DFT results

When Cu substituting for Si (Cu_Si) in ZrSi2 [Cmcm] (the lowest of the inequivalent sites) is calculated with r²SCAN, the Bader charge of Cu is -0.83 e, the magnetic moment of Cu is 0 μB, the relaxation volume is -0.2 Å³, the shortest Cu-Si distance is 2.27 Å and the shortest Cu-Zr distance is 2.76 Å.